PBEsol ΔSCF on HSE06 geometries predicts that an O atom (bonded to 2 Si at 1.64 Å with an angle of 137°; 3.6 Å from the defect's centre; 4.7 Å into the amorphous SiO2 from the other interface) at interstitial C (charge 0; 5.7 Å into the amorphous SiO2 from the interface) in a stack of SiO2/4H-SiC(1-100) (remark: atoms' shifts narrowly missed their lab check; one small model of the interface) has an O 1s BE shift (reference: mean peak position inside the amorphous SiO2, defect absent) of 0.13 eV, an initial-state contribution to the O 1s core-level shift relative to the mean line position inside defect-free amorphous SiO2 of 0.14 eV and a core-hole screening part of the oxygen 1s XPS peak shift from the mean position inside the defect-free amorphous SiO2 layer of -0.01 eV.